Ba$_{3}$VO$_{5}$ in I4/mcm, Sr-for-Ba substitution (10-fold site), 1 out of 12 by HSE06 (remark: doubtful) → theoretical largest E$_{g}$ near the Fermi energy 2.353 eV
CsBC$_{4}$N$_{4}$ in C2/c by DD-r²SCANH → theoretical largest E$_{g}$ near the Fermi energy 10.82 eV, theoretical gap between the highest occupied and lowest unoccupied levels 10.82 eV
ordered CdS$_{0.4}$Se$_{0.6}$ (100) surface in I$\bar{4}$m2, slab thickness = 6.3 Å by PBEsol → theoretical energy gap 1.50 eV
La$_{7}$Zr in Fm$\bar{3}$m, Lu-for-La substitution (next to 12 La), 1 out of 28 by HSE06 (remark: doubtful) → substitutional energy 0.07 eV